compound, symmetry, system, theory, remark, result
ordered Hf0.5Zr0.5O2, Pc, "Ti incorporated on the Hf sublattice, overall spin moment 0 μB when the defect charge is 0, 1 μB when it is -1", HSE06 hybrid DFT, "such barriers missed their lab check, and real ones can be far lower", "classical e⁻ capture barrier (CCD curve crossing, q_initial = 0) 0.16 eV; activation barrier for capture of an electron at charge 0, Marcus model 0.15 eV"
BN, F-43m, "Mg incorporated on the B sublattice, overall spin moment 2 μB when the defect charge is +1, 1 μB when it is 0", r2SCAN meta-GGA, "one charge would lose its carrier to a band; depends on the cell's size; such barriers missed their lab check, and real ones can be far lower", classical barrier for hole capture at charge state 0 (configuration-coordinate diagram) 0.10 eV; Marcus activation energy for hole capture by the defect in charge state 0 0.10 eV